Simulation summary

We ran RPBE//rev-vdW-DF2 on the formation of SiH$_{3}$SiHSiH$_{3}$* and H* from Si$_{3}$H$_{8}$* on the Ni/Si-terminated NiSi(111) slab with CO preadsorbed at a surface density of 8.6 nm⁻² (A = 1.16 nm²) (remark: the barrier may be too high, as the path starts above the reactants' lowest state; the surface itself rearranges; the layer rearranges into a higher form than its reference, and a lower one may exist) and found that its apparent activation energy relative to the gas-phase reactant is 3.03 eV. When the elementary step SiHCl$_{3}$* → SiHCl$_{2}$* + Cl* on the Cl-precovered (8.9 per nm²) Si-terminated Mo$_{3}$Si(110) surface (A = 1.35 nm²) is calculated with RPBE//rev-vdW-DF2 (remark: the saddle has no imaginary mode on a rigid slab; the surface itself rearranges; the layer rearranges into a higher form than its reference, and a lower one may exist; DFT didn't follow the whole path; the saddle is mainly another motion than the bond's breaking), the apparent activation energy relative to the gas-phase reactant is 5.00 eV. When the reaction Ni(CH2CHCH2)(Cp)* → Ni(cyclo[CCHCHCHCH])(CH2CHCH2)* + H* on Al/Ni-terminated NiAl(110) precovered with 22.4 Ni per nm² (A = 0.94 nm²) is calculated with optB88-vdW//rev-vdW-DF2 (remark: the same calculation in rev-vdW-DF2 missed its lab check on clean surfaces' barriers; the barrier may be too high, as the path starts above the reactants' lowest state; only an estimate, as no saddle converged), the apparent activation energy relative to the gas-phase reactant is -2.10 eV. We ran rev-vdW-DF2 on the dissociation of adsorbed H$_{2}$O into adsorbed OH and H on PF$_{3}$-precovered Ir(111) (2.9 PF$_{3}$ per nm²) (A = 1.03 nm²) (remark: this method missed its lab check on clean surfaces' barriers; any barrier to entering the layer is left out) and found that its apparent activation energy relative to the gas-phase reactant is 0.28 eV. When the reaction HI* → H* + I* on Rh(111) precovered with 3.0 PF3 per nm² (1.01 nm² cell) is calculated with RPBE//rev-vdW-DF2 (remark: any barrier to entering the layer is left out; the saddle is mainly another motion than the bond's breaking; the top lies below the separated reactants or products), the apparent activation energy relative to the gas-phase reactant is -0.09 eV. When RuOF$_{4}$* → RuOF$_{3}$* + F* on Ru(0001) precovered with 9.8 O/nm² (A = 1.02 nm²) is calculated with RPBE//rev-vdW-DF2 (remark: the barrier may be too high, as the path starts above the reactants' lowest state; the layer rearranges into a higher form than its reference, and a lower one may exist; the path may rise further; only an estimate, as no saddle converged), the apparent activation energy relative to the gas-phase reactant is 0.71 eV. When the reaction MoCp2Cl2* → MoCp2Cl* + Cl* on Mo(110) precovered with 3.4 C2H5 per nm² (A = 1.75 nm²) is calculated with r²SCAN+rVV10//rev-vdW-DF2 (remark: the same calculation in rev-vdW-DF2 missed its lab check on clean surfaces' barriers; any barrier to entering the layer is left out), the apparent activation energy relative to the gas-phase reactant is -2.44 eV. We ran optB88-vdW//rev-vdW-DF2 on the surface reaction WOCl$_{4}$* → WCl$_{4}$* + O* on silicon-terminated tetragonal WSi$_{2}$(112) precovered with 4.8 CH$_{3}$/nm² (A = 1.24 nm²) (remark: the same calculation in rev-vdW-DF2 missed its lab check on clean surfaces' barriers) and found that its apparent activation energy relative to the gas-phase reactant is 0.36 eV.